First-principles data

With DFT (LDA), we obtain for the (100) surface of AgIn (P2_1/m, #11) (9.7 Å film) (remark: doubtful) a density of states within about 0.2 eV of the Fermi level of 0.340 states/eV per atom.

With DFT (r2SCAN), we obtain for the (001) surface of HT-TiPtGe (11.2 Å film) a density of states within about 0.2 eV of the Fermi level of 0.585 states/eV per atom.

With OFR2, we obtain for the (001) surface of Ca2BN2F (Pnma, #62) (14.9 Å film) (remark: doubtful: it includes the strain energy of another functional's geometry) a surface energy of 0.94 J/m2.

Calculations on Y6Zn3SiGe2 (C2/m) with DFT (PBEsol) yield a volume of 21.4 Å³/atom.

Calculations on the (100) surface of NbFeNi2 (I4/mmm, #139) (5.4 Å film) with PBEsol+SOC yield a surface energy of 2.76 J/m2.

With vdW-DF-C09, we obtain for Ni6TiSi4 (P-6m2, #187) (remark: doubtful: it includes the strain energy of another functional's geometry) an energy of formation of -0.61 eV/atom.

Calculations on a neutral Ba vacancy in Ba3Cr2S6 (R-3c) (44-atom cell) with hybrid DFT (HSE06) (remark: not the ground state) yield a theoretical widest gap near the Fermi level of 1.609 eV, a net spin moment of the cell of 22 μB and a largest spin moment on one atom of 3.039 μB.

Calculations on In3Se2 (R-3m, #166) with r²SCAN+D3(BJ)-ATM yield a density of states within about 0.4 eV of the Fermi level of 0.255 states/eV per atom.

Calculations on a neutral Ir vacancy in Y2IrPdC (P4/mmm) (40-atom cell) with OFR2 yield a density of states within about 0.4 eV of the Fermi level of 0.421 states/eV per atom.

Calculations on Ti6Al2C (Fm-3m, #225) with DFT (r2SCAN) yield an energy of formation of -0.47 eV/atom.

Calculations on a neutral Si vacancy (next to 2 Pt, 1 Si and 6 Ti) in Ti3Pt4Si4 (C2/m) (33-atom cell) with DFT (r2SCAN) yield a mean outward shift of the defect site's first shell of neighbours of -0.180 Å and a largest shift of a host atom of 0.909 Å.

With DFT (r2SCAN), we obtain for Hf2RhZn (P4/mmm) a lattice constant a of 3.298 Å, a lattice constant c of 6.422 Å, a density of 12.48 g/cm³, a mean distance to the nearest neighbour of 2.823 Å and a shortest distance between two atoms of 2.814 Å.